{"formula": "the gas-phase dissociative electron attachment e⁻ + MoFCl4 → MoFCl3 + Cl⁻", "xc": "PBE0-D3(BJ)//ωB97X-D3(BJ)", "remark": "not checked against measurements", "0 K thermochemical threshold energy [eV]": -1.43}
{"formula": "gas-phase dissociative electron attachment e⁻ + InH2Et → InH2⁻ + C2H5", "xc": "r2SCAN-D4//ωB97X-D3(BJ)", "remark": "not checked against measurements", "0 K thermochemical threshold energy [eV]": 0.90}
{"formula": "B⁺ + CF3⁻ ion-pair channel in electron collisions with gas-phase B(CF3)", "xc": "r2SCAN-D4//ωB97X-D3(BJ)", "remark": "not checked against measurements", "0 K thermochemical threshold energy [eV]": 10.30}
{"formula": "CH3CHCH + H⁺ + 2e⁻ channel in the electron ionization of gas-phase C3H6", "case": "parent molecule: propene", "xc": "PBE0-D3(BJ)//ωB97X-D3(BJ)", "0 K thermochemical threshold energy [eV]": 18.23}
{"formula": "the gas-phase dissociative electron attachment e⁻ + NiCpF → NiF + Cp⁻", "xc": "ωB97M-V//ωB97X-D3(BJ)", "remark": "not checked against measurements", "0 K thermochemical threshold energy [eV]": 1.78}
{"formula": "gas-phase dissociative ionization e⁻ + TeCl(NEtMe) → TeCl⁺ + NEtMe + 2 e⁻", "xc": "B2GP-PLYP-D3(BJ)//ωB97X-D3(BJ)", "remark": "not checked against measurements", "0 K thermochemical threshold energy [eV]": 10.81}
{"formula": "the gas-phase dissociative ionization e⁻ + CF3CF=CH2 → CH2CFCF2⁺ + F + 2 e⁻", "case": "parent molecule: 2,3,3,3-tetrafluoropropene", "xc": "B2GP-PLYP-D3(BJ)//ωB97X-D3(BJ)", "remark": "this method's mean absolute error is over its lab check's limit", "0 K thermochemical threshold energy [eV]": 12.95}
{"formula": "gas-phase dissociative ionization e⁻ + SiF2(OtBu) → SiF(OtBu)⁺ + F + 2 e⁻", "xc": "r2SCAN-D4//ωB97X-D3(BJ)", "remark": "not checked against measurements", "0 K thermochemical threshold energy [eV]": 13.53}